First-principles data

## CaCd2P2 (space group No. 164), (11-20) surface, d_slab = 8.5 Å
PBE+D3 results
ionization potential: 4.2 eV